formula  space group  method  result
tetragonal PdSb₂O₆  P4₂/mnm, no. 136  r2SCAN  Pd-site μ_spin magnitude (incl. SOC) 1.26 Bohr magnetons
triclinic CsPuHBr₆  P1, no. 1  r2SCAN+rVV10  Pu-site μ_spin magnitude (incl. SOC) 3.78 Bohr magnetons